Calculations on ordered Ti1.5Zr0.5BiP [P-6m2] (ordered, space group P3m1, 23% unlike pairs) with PET-OMat-S (machine-learned potential) (remark: doubtful: a label or description may not fit the structure that was computed) yield a total energy with respect to the P3m1 configuration with 27% unlike-atom pairs of 1.845 meV atom⁻¹.